Computed values

| compound | symmetry | system | functional | electron affinity (semilocal DFT) [eV] | semilocal ionization energy [eV] |
|---|---|---|---|---|---|
| (010) silicon monoselenide surface | Cmc2₁ | - | r2SCAN+rVV10 | 4.24 | 4.85 |
| BiNbO4 | Pbcn | (010) surface | r2SCAN+rVV10 | 3.13 | 5.96 |